First-principles data

crystal  system  functional  result
[CeF(OH)(H2O)6]²⁺ complex in water  square antiprismatic, singlet  ωB97M-V/SMD//B3LYP-D4 with no outer waters  Wiberg bond order from Ce to F 0.97; Wiberg bond order from Ce to hydroxide 1.28; lowest Wiberg bond order from Ce to water 0.31; highest Wiberg bond order from Ce to water 0.37
aqueous [CeF2(H2O)6]²⁺  dodecahedral, singlet  ωB97M-V/SMD//B3LYP-D4 with no outer waters  Wiberg bond order from Ce to F 1.02; lowest Wiberg bond order from Ce to water 0.35; highest Wiberg bond order from Ce to water 0.38